Simulation summary

compound; system; theory; instantaneous Ek of H in the surface-normal direction at 2.03 fs [eV]; instantaneous Ek of H in the surface-normal direction at 4.58 fs [eV]; instantaneous Ek of H in the surface-normal direction at 8.29 fs [eV]; instantaneous Ek of H in the surface-normal direction at 13.4 fs [eV]
Si(110), with one H on each top Si atom, then modified (added HCl: 2.4 per nm²); recoil ejection of H from the surface, kick along the outward normal to the H atom, which has 1 H-Si bond to the surface and is outermost, 1.25 nm² cell at 0 K, one trajectory after a recoil of 4.033 eV; r²SCAN molecular dynamics; 2.99; 1.49; 0.64; 0.32